First-principles data

1. amorphous In-Ga-Zn oxide (In:Ga:Zn = 1:1:2), In atom (neighbours O at 2.07, 2.10, 2.13, 2.14 and 2.36 Å; nearest metal Ga at 3.13 Å; 4.28 Å from the defect) at an O vacancy (charge +1; the missing O was bonded to 1 In, 1 Ga and 2 Zn; nearest metals Zn at 1.8 Å, In at 2.0 Å, Zn at 2.3 Å, Ga at 2.5 Å and Zn at 3.2 Å): HSE06 on r2SCAN geometries (remark: not checked against measurements; a learned potential made the glass; it may ionize in a larger cell; this method's Ga and In couplings were 30 to 70% too small in two measured radicals; the isotropic part lacks core polarization; this form is never the stable one in HSE06) ¹¹⁵In isotropic hyperfine coupling constant 81.4 MHz, smallest-magnitude eigenvalue of the In-115 hyperfine matrix 80.1 MHz, ¹¹⁵In hyperfine interaction along the principal axis of second-strongest coupling 80.6 MHz, ¹¹⁵In A-tensor principal value (largest by absolute value) 83.5 MHz
2. slab model of the orthorhombic Pca21 ZrO₂ (001) surface (free-standing, 6 cation layers), polar axis: c, biaxial strain: +3%, adsorbates: none, face labels: by as-cut polarization: one-shot HSE06 on r2SCAN+rVV10 orbitals and geometries (remark: not checked against measurements; the film left that phase as it relaxed, and what it became depends on the search) (E_slab − N·E_bulk)/(2A), with E_bulk at the same strain as the slab 1.149 J/m2, energy above the unstrained bulk P21/c phase 481.9 meV per cation